{"formula": "BaMgF4 (barium magnesium fluoride)", "sg": "Cmcm", "case": "(010) surface, film thickness 14.4 Å", "xc": "hybrid DFT (HSE06)", "electron affinity [eV]": 1.0}
{"formula": "CaTiO3", "sg": "Imma", "case": "P substituting for O (4-fold site), 1 in 24", "xc": "DFT (PBEsol)", "substitution energy [eV]": 7.8}
{"formula": "Ga5 In1 P6", "sg": "Pmm2", "case": "neutral Ga vacancy defect (site 2 of 3), supercell size: 24 atoms", "xc": "DFT (PBEsol)", "mean outward shift of the defect site's first shell of neighbours [Å]": -0.162, "largest shift of a host atom [Å]": 0.245}
{"formula": "Ca2 In9 La1", "sg": "P4/mmm", "case": "substitutional Sc impurity at the Ca site, 1 in every 4 substituted", "xc": "hybrid DFT (HSE06)", "density of states within about 0.4 eV of the Fermi level [states/eV per atom]": 0.426}
{"formula": "In6 Ti5(001)", "sg": "Immm", "case": "film thickness 19.8 Å", "xc": "OFR2", "remark": "doubtful: it includes the strain energy of another functional's geometry", "surface energy [J/m2]": 1.4}
{"formula": "ordered Sn0.25Si0.25Ge0.5(10-10)", "sg": "P-3m1", "case": "H-terminated 14.3 Å slab", "xc": "r2SCAN+SOC", "electron affinity [eV]": 4.0}
{"formula": "Cr1 Fe2 V1(110)", "sg": "F-43m", "case": "film thickness 4.0 Å", "xc": "DFT (r2SCAN)", "remark": "doubtful: it includes the strain energy of another functional's geometry", "surface energy [J/m2]": 2.8}
{"formula": "beta-dichromium nitride", "sg": "P-31m", "case": "substitutional Ti impurity at the Cr site, 1 in every 18 substituted", "xc": "vdW-DF-cx", "remark": "doubtful: it includes the strain energy of another functional's geometry", "substitution energy [eV]": -1.6}
{"formula": "At1 La1 O1", "sg": "P4/nmm", "xc": "PET-MAD-S 1.6+D3(BJ) (machine-learned potential)", "shear modulus (Hill average) [GPa]": 23.62, "Young's modulus (Hill average) [GPa]": 57.07, "elastic constant C11 [GPa]": 97.09, "elastic constant C12 [GPa]": 22.60, "elastic constant C13 [GPa]": 16.60, "elastic constant C33 [GPa]": 31.44}
{"formula": "Nb1 S8 W3", "sg": "Pm", "xc": "rev-vdW-DF2", "density of states within about 0.4 eV of the Fermi level [states/eV per atom]": 0.281}
{"formula": "C3 Cu2 K2 Si1", "sg": "I4mm", "xc": "v2-sregTM", "mean electron mass [m_e]": 0.48}
{"formula": "ScBi2S4Cl", "sg": "C2/m", "case": "(010) surface, 3.9 Å film", "xc": "PET-OMat-S (machine-learned potential)", "surface energy [J/m2]": 0.2}
{"formula": "Ta1 Te8 Zr3", "sg": "R-3m", "xc": "rVV10", "computed band gap [eV]": 0.0}
{"formula": "C3 Ta1 V1 W1", "sg": "P3m1", "xc": "DFT (PBEsol)", "bulk modulus [GPa]": 347}
{"formula": "Ge2 Sb1 Te4", "sg": "C2/m", "xc": "HSEsol", "density of states within about 0.2 eV of the Fermi level [states/eV per atom]": 0.365}
{"formula": "La2Rh3PdSn2", "sg": "P3m1", "case": "In substituting for Sn (next to 3 Pd and 3 Rh), 1 in 8", "xc": "MACE-MPA-0 (machine-learned potential)", "substitution energy [eV]": 0.5}
{"formula": "P1 S1 Se2 Y4", "sg": "P2/m", "case": "substitutional Cl impurity at the S site, 1 in every 4 substituted", "xc": "hybrid DFT (HSE06)", "substitution energy [eV]": 2.0}
{"formula": "Ga5AlSb6", "sg": "Pm", "case": "neutral Ga-on-Sb antisite (site 2 of 6), 24-atom cell, from the pure elements", "xc": "hybrid DFT (HSE06)", "remark": "doubtful: it includes the strain energy of another functional's geometry", "defect formation energy [eV]": 1.8}
{"formula": "Ag3 Ca2 Cu1 Ni6", "sg": "Imm2", "xc": "DFT (PBEsol)", "volume [Å³/atom]": 15}
{"formula": "BaAs2", "sg": "Pc", "case": "Pb substituting for As (site 4 of 6), 1 in 24", "xc": "DFT (r2SCAN)", "lattice constant a [Å]": 6.620, "lattice constant b [Å]": 12.92, "lattice constant c [Å]": 8.185, "mean distance from the doped site to its 2 nearest neighbours [Å]": 2.717, "change in volume per atom [%]": 1.944}
{"formula": "S1 Se3 Sn1 Ta1", "case": "substitutional Bi impurity at the Se site (next to 1 Sn and 2 Ta) in a sheet, x_Bi = 16.7%", "xc": "HISS", "density of states within about 0.4 eV of the Fermi level [states/eV per atom]": 0.207}
{"formula": "tetragonal YOCl", "sg": "P4/nmm", "case": "(100) surface, 3.9 Å film", "xc": "DFT (r2SCAN)", "mean distance to the nearest neighbour [Å]": 2.390, "distance between the film's outermost nuclei [Å]": 2.909, "shortest distance between two atoms [Å]": 2.163}
{"formula": "Ca2 Si3 Zn6", "sg": "P31m", "xc": "DFT (LDA)", "density of states within about 0.4 eV of the Fermi level [states/eV per atom]": 0.236}
{"formula": "chromium gallium carbide MAX phase", "sg": "P6_3/mmc", "case": "substitutional Cu impurity at the Cr site, 1 in every 16 substituted", "xc": "DFT (PBEsol)", "remark": "doubtful", "lattice constant a [Å]": 2.840, "lattice constant c [Å]": 12.40, "mean distance from the doped site to its 3 nearest neighbours [Å]": 2.056, "change in volume per atom [%]": 0.744}
{"formula": "Ga4Al4NP7", "sg": "Cm", "case": "neutral O interstitial, 32-atom cell", "xc": "DFT (r2SCAN)", "remark": "doubtful: the cells may differ in a second way, such as a distortion that only some of them made, so their differences needn't come from the stated change", "computed widest gap near the Fermi level [eV]": 1.283, "computed gap between filled and empty levels [eV]": 1.283}
{"formula": "InAl3As3Sb", "sg": "Cm", "xc": "HISS", "mean electron mass [m_e]": 0.12}
{"formula": "Al5 Ti1", "sg": "C2/m", "case": "substitutional In impurity at the Al site (site 1 of 3), 1 in every 30 substituted", "xc": "DFT (PBEsol)", "density of states within about 0.4 eV of the Fermi level [states/eV per atom]": 0.648}
{"formula": "Ge2 La2 Pd5", "sg": "P4/mmm", "case": "neutral La vacancy defect (12-fold site), supercell size: 36 atoms", "xc": "DFT (r2SCAN)", "mean outward shift of the defect site's first shell of neighbours [Å]": -0.116, "largest shift of a host atom [Å]": 0.168}
{"formula": "N16 Nb1 O8 Si15", "sg": "P1", "xc": "DFT (r2SCAN)", "remark": "doubtful: the cell isn't fully relaxed", "largest spin moment on one atom [μB]": 0.479}
{"formula": "Ga1 Ru1 V1", "sg": "I4mm", "case": "substitutional Mn impurity at the vanadium site, 1 in every 9 substituted", "xc": "DFT (r2SCAN)", "density of states within about 0.4 eV of the Fermi level [states/eV per atom]": 0.625, "spin polarisation near the Fermi level [%]": 2.51, "net spin moment of the cell [μB]": 0.889, "largest spin moment on one atom [μB]": 3.401}
{"formula": "Mn1 Pd4 Ti3", "sg": "P4/mmm", "case": "neutral Mn antisite on the Ti site (8-fold site), 32-atom cell, chemical potentials of the pure elements", "xc": "DFT (r2SCAN)", "remark": "doubtful: it includes the strain energy of another functional's geometry", "defect formation energy [eV]": 0.5}
{"formula": "C1 Ge1 Si1", "sg": "P1", "case": "substitutional Pb impurity at the Ge site (site 3 of 4), 1 in every 8 substituted", "xc": "MS1", "density of states within about 0.4 eV of the Fermi level [states/eV per atom]": 0.124}